Formula	Symmetry	Functional	Result
Pd2InSb	Pmma	DFT (r2SCAN)	DOS within ~0.2 eV of E_F 0.339 states/eV per atom
CdHg2Zn2Te5	Imm2	DFT (r2SCAN)	mass per unit volume 6.552 g/cm³; average nearest-neighbor distance 2.717 Å; cell length a 4.506 Å; b 22.68 Å; unit cell dimension c 6.362 Å; average bond length from Cd to its 4 closest atoms 2.821 Å